Q: What does HISS give for V_O + H near the interface of a-SiO2 on a-InGaZnO4 (d_int = 6.4 Å (in a-InGaZnO4, from interface #1)) (remark: one site in one model; a nearby site is lower; a lower state of another sort isn't counted; a lower structure may be missing; the passivant doesn't stay bonded at the defect; includes a wider rearrangement of the stack; an unsure charge correction; not checked against measurements)?
A: The detachment energy of hydrogen as a free atom when the Fermi level lies at the valence band edge of amorphous InGaZnO4 is 6.95 eV and the binding energy of H relative to a free H atom (positive if bound), Fermi level at midgap of amorphous InGaZnO4 is 5.17 eV.

Q: What does HISS give for Al_Ga-H complex near the a-Al2O3/a-InGaZnO4 interface (d_int = 6.3 Å (in a-InGaZnO4, from interface #1)) (remark: one site in one model; includes a wider rearrangement of the stack; not checked against measurements)?
A: The detachment energy of hydrogen as a free atom when the Fermi level lies at the valence band edge of amorphous InGaZnO4 is 6.38 eV, the binding energy of H relative to a free H atom (positive if bound), Fermi level at midgap of amorphous InGaZnO4 is 4.60 eV and the energy gain on capture of a free H atom (positive if bound), Fermi level at the a-InGaZnO4 conduction band minimum is 2.83 eV.

Task: estimate the HSE06 result for a C dangling bond (backed by three Si) with added H near the interface of SiO2 on the polar faces of 4H-SiC (0.9 Å into the 4H-SiC from interface 2, the C face, (000-1), of 4H-SiC against SiO2) (remark: one site in one model; a lower structure may be missing; this method missed its lab check).
Answer: H binding energy at fixed charge state q = 0 (free-atom reference, positive = bound) 4.46 eV, energy required to remove the bound H as a free atom when the Fermi level lies at the 4H-SiC valence band maximum (VBM) 4.46 eV, H binding energy E_b (free-atom reference, positive if bound, E_F at 4H-SiC midgap) 4.46 eV and energy gain on capture of a neutral H atom from vacuum (Fermi level at the 4H-SiC conduction-band minimum, positive if exothermic) 3.16 eV

Task: estimate the r2SCAN result for V_O + H near the interface of a-Al2O3 on a-InGa3Zn2O8 (d_int = 1.1 Å (in a-InGa3Zn2O8, from interface #1)) (remark: one site in one model; a lower structure may be missing; the passivant doesn't stay bonded at the defect; includes a wider rearrangement of the stack; not checked against measurements).
Answer: H binding energy at fixed charge state q = +2 (free-atom reference, positive = bound) 1.78 eV

Task: estimate the r2SCAN result for a Ga vacancy with added H near the interface of amorphous HfO2 on amorphous InGa3Zn2O8 (d_int = 3.0 Å (in a-InGa3Zn2O8, from interface #1)) (remark: one site in one model; the defect moves or rebonds away from this site; includes a wider rearrangement of the stack; the passivant doesn't stay bonded at the defect; its depth differs with its charge; not checked against measurements).
Answer: H binding energy at fixed charge state q = +1 (free-atom reference, positive = bound) 5.32 eV and detachment energy of hydrogen as a free atom when the Fermi level lies at the valence band edge of amorphous InGa3Zn2O8 4.94 eV

Q: What does HSE06 give for an O vacancy with added H near the interface of amorphous Al2O3 on amorphous In3GaZn2O8 (1.3 Å into the amorphous Al2O3 from interface 1) (remark: one site in one model; a nearby site is lower; a lower state of another sort isn't counted; a lower structure may be missing; the passivant doesn't stay bonded at the defect; includes a wider rearrangement of the stack; its depth differs with its charge; not checked against measurements)?
A: The detachment energy of hydrogen as a free atom when the Fermi level lies at the valence band edge of amorphous In3GaZn2O8 is 6.10 eV, the binding energy of H relative to a free H atom (positive if bound), Fermi level at midgap of amorphous In3GaZn2O8 is 4.97 eV and the energy gain on capture of a free H atom (positive if bound), Fermi level at the a-In3GaZn2O8 conduction band minimum is 3.84 eV.

Q: What does r2SCAN give for an O vacancy with added H near the interface of amorphous HfO2 on amorphous In2O3 (5.4 Å into the amorphous HfO2 from interface 1) (remark: one site in one model; not checked against measurements)?
A: The H binding energy at fixed charge state q = +1 (free-atom reference, positive = bound) is 3.85 eV.